Simulation summary

ωB97M-V//ωB97X-D3(BJ) run on gas-phase dissociation MoCl5(SMe2) → MoCl5 + Me2S (remark: not checked against measurements) finished: bond dissociation energy at 0 K = 0.83 eV
ωB97M-V//ωB97X-D3(BJ) run on gas-phase dissociation CF2CFCF2 → CF2=C=CF2 + F, parent molecule: pentafluoroallyl radical (remark: not checked against measurements) finished: bond dissociation energy at 0 K = 2.74 eV
B2GP-PLYP-D3(BJ)//ωB97X-D3(BJ) run on gas-phase dissociation (SiMe2O)3 → C6H17O3Si3 (SMILES [CH2][Si]1(C)O[Si](C)(C)O[Si](C)(C)O1) + H, parent molecule: hexamethylcyclotrisiloxane (remark: not checked against measurements) finished: bond dissociation energy at 0 K = 4.25 eV
r2SCAN-D4//ωB97X-D3(BJ) run on the gas-phase dissociation SnH2(vinyl) → SnH(vinyl) + H (remark: not checked against measurements) finished: bond dissociation energy at 0 K = 2.04 eV
PBE0-D3(BJ)//ωB97X-D3(BJ) run on gas-phase dissociation SeMe(CF3) → Se(CF3) + CH3 (remark: not checked against measurements) finished: bond dissociation energy at 0 K = 2.79 eV
r2SCAN-D4//ωB97X-D3(BJ) run on gas-phase dissociation SnMe(OMe) → Sn(OMe) + CH3 (remark: not checked against measurements) finished: bond dissociation energy at 0 K = 2.29 eV
r2SCAN-D4//ωB97X-D3(BJ) run on gas-phase dissociation AsH2(NHMe) → AsH(NHMe) + H (remark: not checked against measurements) finished: bond dissociation energy at 0 K = 2.78 eV
PBE0-D3(BJ)//ωB97X-D3(BJ) run on the gas-phase dissociation SnI4 → SnI3 + I (remark: not checked against measurements) finished: bond dissociation energy at 0 K = 2.26 eV
r2SCAN-D4//ωB97X-D3(BJ) run on the gas-phase dissociation ZrCl2(OH)2 → ZrCl2(OH) + OH (remark: not checked against measurements) finished: bond dissociation energy at 0 K = 5.28 eV
r2SCAN-D4//ωB97X-D3(BJ) run on gas-phase dissociation YMe3 → YMe2 + CH3 (remark: not checked against measurements) finished: bond dissociation energy at 0 K = 2.57 eV
ωB97M-V//ωB97X-D3(BJ) run on gas-phase dissociation BMe(NH2)2 → B(NH2)2 + CH3 (remark: not checked against measurements) finished: bond dissociation energy at 0 K = 4.55 eV
B2GP-PLYP-D3(BJ)//ωB97X-D3(BJ) run on gas-phase ZrFCl fragmenting into ZrF and atomic chlorine (remark: not checked against measurements; a ground state's spin is unsure; spin-contaminated) finished: bond dissociation energy at 0 K = 5.21 eV